Computed values

HSE06-D3(BJ)//r2SCAN+rVV10 predicts that the reaction C5H9O2* + H* → tBuCOOH at a full inhibitor layer of pivalic acid (bound by tBuCOOH + OH* → C5H9O2* + H2O; 0.7 per nm²) on SiOCH model surface of methylated a-SiO2 (2.8 Si-CH3/nm², 1.4 OH/nm²) (1.45 nm² surface unit cell) (remark: r2SCAN+rVV10 missed its lab check on layers' densities and losses; a lower path may exist; one patch of a glass that a learned potential made; the products lie above the transition state; the saddle may be that of another motion; the slab may have a lower form) has a barrier height of 0.94 eV.

r2SCAN+rVV10 gives the reaction C4H9* + NH3 → C4H10 + NH2* at a full inhibitor layer of butanethiol (bound by BuSH → C4H9* + S* + ½ H2; 2.7 per nm²) on bare W(110) (1.48 nm² cell) (remark: this method missed its lab check on layers' densities and losses; includes a rearrangement of the surface) a surface reaction barrier starting from the adsorbed state of 1.09 eV.

RPBE//r2SCAN+rVV10 predicts that the reaction N-H* + Hf(NMe2)4 → N-Hf(NMe2)3* + HNMe2 (first ligand exchange) on AlN(10-10) with NH2 on every surface Al and H on every surface N, one per atom (surface cell area 0.93 nm²) (remark: r2SCAN+rVV10 missed its lab check on barriers; a higher saddle may lie on the way; crowded by its periodic images) has a barrier height referenced to the adsorbed state of 1.30 eV, a ΔETS with reactants at infinite separation as reference of 2.53 eV, a reverse barrier from the adsorbed products of 1.04 eV and an overall activation energy, largest rise from any state to a later one, with desorption included of 2.53 eV.

optB88-vdW//r2SCAN+rVV10 gives the reaction InCp → In* + C5H5* (InCp = (cyclopentadienyl)indium) on pristine Mo(110) (1.12 nm² surface unit cell) (remark: r2SCAN+rVV10 missed its lab check on barriers; a higher saddle may lie on the way; the adsorbed molecule has a nearly broken bond) a surface reaction barrier starting from the adsorbed state of 0.02 eV.

PBE0-D3(BJ) on r2SCAN+rVV10 geometries gives the reaction Si-O + H2O → Si-OH + H-O of one molecule with one Si-O bond in SiCO glass without hydrogen (carbon content 9 at.%, represented by Si42C10O64) (average of 3 typical bonds) (remark: barely checked against measurements; the glass is a bond-switching model; probably about 0.2 eV too low, to judge by coupled cluster on molecules; at some sites the attacked bond doesn't fully break; at some sites it includes the molecule's move from another atom, where it may react more easily) an energy barrier relative to the most stable pre-reaction complex at the bond of 1.56 eV.

r2SCAN+rVV10 predicts that the reaction N-H* + Hf(NMe2)4 → N-Hf(NMe2)3* + HNMe2 (first ligand exchange) on TiN(111), with a full layer of NH in the places of the next N (0.93 nm² cell) (remark: this method missed its lab check on barriers; crowded by its periodic images) has a barrier height referenced to the adsorbed state of 0.69 eV, a ΔETS with reactants at infinite separation as reference of -0.24 eV and a reverse barrier from the adsorbed products of 0.05 eV.

r2SCAN+rVV10 predicts that the etch step (*Si)SiH2Cl + HF(g) → *SiH + SiH2ClF(g) (HF breaking the last Si-Si back bond) on Si(111) with one H on each top Si atom (surface unit cell of 1.15 nm²) (remark: this method missed its lab check on barriers) has an E(TS) − E(adsorbed state) of 1.49 eV, a saddle-point energy relative to the separated reactants of 1.24 eV and a reverse barrier from the adsorbed products of 2.53 eV.

r2SCAN+rVV10 gives the reaction Al(CH3)3(g) → Al(CH3)2* + CH3* (dissociative adsorption) at two neighbouring atoms of a step's edge (bare Si and bare Si) on 4H-SiC(000-1) with bilayer-height steps and H termination away from the reaction site (surface cell area 2.62 nm²) (remark: this method missed its lab check on barriers; a spin crossing wasn't calculated; no saddle was found) a ΔE‡ (from the start of the path) of 0.00 eV.

r2SCAN+rVV10 gives the reaction O-H* + Si2Cl6 → O-Si(SiCl3)Cl2* + HCl (first ligand exchange; SiCl3 = trichlorosilyl) on bixbyite In2O3(111) ALD starting surface with 3.4 bridging hydroxyls (OH) per nm² (surface cell area 1.78 nm²) (remark: this method missed its lab check on barriers; other bonds change too) a barrier height referenced to the adsorbed state of 0.49 eV, a ΔETS with reactants at infinite separation as reference of -1.11 eV and an overall activation energy, largest rise from any state to a later one, with desorption included of 0.60 eV.

RPBE//r2SCAN+rVV10 gives the reaction SiHCl3(g) → SiCl3* + H* (dissociative adsorption) at the two atoms of one dimer (bare Ge and bare Ge) on Ge(001)-(2×1):H surface, apart from the reacting sites (surface cell area 2.56 nm²) (remark: r2SCAN+rVV10 missed its lab check on barriers) a barrier height referenced to the adsorbed state of 0.62 eV, a ΔETS with reactants at infinite separation as reference of 0.88 eV, a barrier for the reverse reaction of 1.69 eV and an energetic span of the reaction path (largest rise from any state to a later one) of 0.88 eV.

ωB97M-V//r2SCAN+rVV10 predicts that the reaction Mg (adatom) + Al (top layer) → Mg (top layer) + Al (adatom) (an adatom's exchange into the top layer) on clean AlN (11-20) (surface cell area 1.07 nm²) (remark: not checked against measurements) has a forward activation energy of 1.74 eV and a barrier for the reverse reaction of 1.20 eV.

ωB97M-V//r2SCAN+rVV10 predicts that the etch step (*Ge)(*GeF)(*Si)SiF + HF(g) → (*Ge)(*Si)SiF2 + *GeHF (HF breaking the Si-Ge dimer bond) on Si0.5Ge0.5(100)(2×1) with one F per dimer atom (one Si at the site coordinated before the step to F at 1.59 Å, Si at 2.36 Å and Ge at 2.39 and 2.47 Å, 1.22 nm² simulation cell) (remark: r2SCAN+rVV10 missed its lab check on barriers; one random arrangement of the alloy) has an E(TS) − E(adsorbed state) of 1.40 eV, a saddle-point energy relative to the separated reactants of 0.94 eV and a reverse activation barrier, Ea,rev of 2.80 eV.

RPBE//r2SCAN+rVV10 gives the reaction H2O(g) + CH3* → OH* + CH4(g) (exchange with a surface group; the molecule's H atom bonds to the surface group's C atom, and the rest of the molecule stays on the surface) at a surface Ga atom on otherwise clean GaN(11-20) (a neighbouring N is H-terminated, 1.14 nm² supercell) (remark: not checked against measurements; the saddle covers only part of the step) an E_act (adsorbed reactants → TS) of 1.35 eV, a saddle-point energy relative to the reactant asymptote of 0.48 eV and an overall activation energy (maximum energy increase from any state to any later state, including desorption) of 1.35 eV.

RPBE//r2SCAN+rVV10 predicts that the reaction N-H* + SiH2(NHtBu)2 → N-SiH2(NHtBu)* + tBuNH2 (first ligand exchange) on β-Si3N4(0001) substrate with reactive-site densities of 6.0 NH2/nm² and 6.0 NH/nm² (surface cell area 1.50 nm²) (remark: r2SCAN+rVV10 missed its lab check on barriers) has a barrier height referenced to the adsorbed state of 1.76 eV, a ΔETS with reactants at infinite separation as reference of 2.08 eV, a reverse barrier from the adsorbed products of 1.90 eV and an overall activation energy, largest rise from any state to a later one, with desorption included of 2.08 eV.

r2SCAN+rVV10 gives the reaction Al (adatom) + As (top layer) → Al (top layer) + As (adatom) (an adatom's exchange into the top layer) on clean Si(001)-(2×1) surface with As as the topmost atomic layer (surface cell area 2.36 nm²) (remark: not checked against measurements; a lower path may exist) a forward activation energy of 1.45 eV and a barrier for the reverse reaction of 0.99 eV.

r2SCAN+rVV10 predicts that the reaction O-H* + HfCp2Me2 → O-Hf(C5H5)2Me* + CH4 (HfCp2Me2 = bis(cyclopentadienyl)dimethylhafnium) on Cu2O(100) with 5.6 bridging OH per nm² (a model of copper's native oxide) (1.43 nm² cell) (remark: this method missed its lab check on barriers) has a surface reaction barrier starting from the adsorbed state of 0.37 eV and a ΔE‡ relative to the separated reactants of -0.61 eV.

rev-vdW-DF2//r2SCAN+rVV10 gives the reaction H* + H* → H2(g) (recombinative desorption) at neighbouring atoms of two dimers in one row (Si-H and Si-H) on otherwise clean Si(001)-2×1, with one P atom just under the site (2.36 nm² cell) (remark: r2SCAN+rVV10 missed its lab check on barriers; a bare dimer is flat rather than buckled in some state; its electronic state is in doubt) a forward activation energy of 2.35 eV and a reverse barrier from the adsorbed products of 0.10 eV.

optB88-vdW//r2SCAN+rVV10 gives the reaction MoCl5 → MoCl4* + Cl* on amorphous HfO2 with 6.7 OH per nm² (1.19 nm² cell) (remark: r2SCAN+rVV10 missed its lab check on barriers; includes a rearrangement of the surface; one patch of a glass that a learned potential made; other bonds change too) a surface reaction barrier starting from the adsorbed state of 0.35 eV.

r2SCAN+rVV10 gives the reaction O-SiH2I* + H2O → O-SiH2(OH)* + HI (co-reactant's ligand exchange; following O-H* + SiH2I2 → O-SiH2I* + HI; the grafted Si is bonded to one O of the surface) on amorphous InGaZnO4 with 6.9 OH per nm² (1.16 nm² cell) (remark: this method missed its lab check on barriers; a higher saddle may lie on the way; a lower path may exist; one patch of a glass that a learned potential made) a barrier height with respect to an intermediate of 1.02 eV, a ΔETS with reactants at infinite separation as reference of -0.11 eV, a reverse activation barrier with an intermediate as starting state of 1.42 eV and an overall activation energy, largest rise from any state to a later one, with desorption included of 1.52 eV.

rev-vdW-DF2//r2SCAN+rVV10 predicts that the etch step *Al + *OH + HF(g) + H2O(g) → *Al-F + H2O(g) + H2O(g) (HF turning OH into H2O, with H2O as the proton's relay) on amorphous Al2O3 with 7.2 OH per nm² (1.11 nm² cell) (remark: not checked against measurements; a lower path may exist; one patch of a glass that a learned potential made; the surface is metastable, as it has a lower form) has an E(TS) − E(adsorbed state) of 0.51 eV, a saddle-point energy relative to the separated reactants of -1.00 eV and a reverse barrier from the adsorbed products of 0.42 eV.

optB88-vdW//r2SCAN+rVV10 gives the reaction O-H* + HfCp2Me2 → O-Hf(C5H5)2Me* + CH4 (HfCp2Me2 = bis(cyclopentadienyl)dimethylhafnium) on amorphous Ta2O5 surface bearing 4.7 OH groups per nm² (1.27 nm² surface unit cell) (remark: r2SCAN+rVV10 missed its lab check on barriers; one patch of a glass that a learned potential made; the saddle covers only part of the step; the slab has a lower form) a surface reaction barrier starting from the adsorbed state of 0.41 eV and a ΔE‡ relative to the separated reactants of -1.07 eV.

HSE06-D3(BJ)//r2SCAN+rVV10 predicts that the reaction O-H* + RuCp2 → O-Ru(C5H5)* + CpH (RuCp2 = bis(cyclopentadienyl)ruthenium) on OH-terminated a-WO3 (4.1 OH/nm²) as a model for tungsten native oxide (1.46 nm² surface unit cell) (remark: r2SCAN+rVV10 missed its lab check on barriers; an approximate top, which may be no true saddle; one patch of a glass that a learned potential made) has a surface reaction barrier starting from the adsorbed state of 1.05 eV and a ΔE‡ relative to the separated reactants of 0.14 eV.

r2SCAN+rVV10 gives the reaction OMe* + H* → MeOH (ligand's removal by adsorbed hydrogen; following MeOH → OMe* + H*) on pristine Rh(111) surface (surface cell area 0.99 nm²) (remark: not checked against measurements; r2SCAN+rVV10's magnetism here may be an artefact) a forward activation energy of 1.09 eV and a reverse barrier from the adsorbed products of 0.88 eV.

PBE0-D3(BJ) on r2SCAN+rVV10 geometries predicts that the reaction Hf-O + H2O → Hf-OH + H-O of one molecule with one Hf-O bond in amorphous Hf2Si2O5N2 (at one 2.11 Å bond picked as typical, with the attacked Hf bonded to 4 O and 2 N, and the leaving O to 1 Si and 2 Hf at angles of 97° and 100° to the bond) (remark: barely checked against measurements; a learned potential made the glass; other bonds change too; probably about 0.2 eV too low, to judge by coupled cluster on molecules; the search is unsure in glasses with a metal; includes the molecule's move from another atom, where it may react more easily; the attacked bond doesn't fully break; a higher saddle may lie on the way) has an energy barrier relative to the most stable pre-reaction complex at the bond of 1.84 eV.

r2SCAN+rVV10 gives the reaction BH3(g) → BH2* + H* (dissociative adsorption) at the two atoms of one dimer (bare Si and bare Si) on clean Si(001)-(2×1) with a single substitutional Sb in the top layer, at the nearest equivalent site not directly bonded to the reaction site (surface cell area 2.36 nm²) (remark: this method missed its lab check on barriers) a barrier height referenced to the adsorbed state of 0.07 eV, a ΔETS with reactants at infinite separation as reference of -2.16 eV and a barrier for the reverse reaction of 0.04 eV.

rev-vdW-DF2//r2SCAN+rVV10 gives the reaction 2 P (top layer) → P2(g) + a dimer vacancy (desorption of a group V dimer) at the two atoms of one dimer (bare P and bare P) on clean Ge(001)-(2×1) surface with P as the topmost atomic layer (surface cell area 2.56 nm²) (remark: not checked against measurements; for the first to leave a perfect terrace; no saddle was found) a forward activation energy of 4.43 eV.

optB88-vdW//r2SCAN+rVV10 predicts that the reaction SiMe3(NMe2) → C5H14NSi* + H* (by C-H scission, on the surface's metal atoms; SiMe3(NMe2) = (dimethylamino)trimethylsilane) on bare tetragonal W2N(001), of the β-Mo2N type (1.46 nm² surface unit cell) (remark: r2SCAN+rVV10 missed its lab check on barriers; a structure isn't fully relaxed; its electronic state is in doubt; the slab has a lower form) has a surface reaction barrier starting from the adsorbed state of 0.61 eV and a ΔE‡ relative to the separated reactants of -0.89 eV.

RPBE//r2SCAN+rVV10 predicts that the reaction O-H* + (O)2Zr(C5H5)(NMe2)* → (O)3Zr(C5H5)* + HNMe2 (later ligand exchange; following O-H* + ZrCp(NMe2)3 → O-Zr(C5H5)(NMe2)2* + HNMe2 and then O-H* + O-Zr(C5H5)(NMe2)2* → (O)2Zr(C5H5)(NMe2)* + HNMe2; the grafted Zr is bonded to three O of the surface) on monoclinic ZrO2(-111) with a bridging hydroxyl coverage of 4.5 OH/nm² (surface cell area 1.33 nm²) (remark: r2SCAN+rVV10 missed its lab check on barriers) has a forward activation energy of 1.01 eV, a reverse barrier from the adsorbed products of 0.92 eV and an overall activation energy, largest rise from any state to a later one, with desorption included of 1.01 eV.

r2SCAN+rVV10 predicts that the reaction Si-N + H2O → Si-OH + H-N of one molecule with one Si-N bond in a-SiOCN containing 11 at.% H (Si40O40N18C10H14 cell) (average of 3 typical bonds) (remark: barely checked against measurements; the glass is a bond-switching model; probably about 0.2 eV too low, to judge by coupled cluster on molecules; at some sites the attacked bond doesn't fully break; at some sites a higher saddle may lie on the way) has an energy barrier relative to the most stable pre-reaction complex at the bond of 1.94 eV.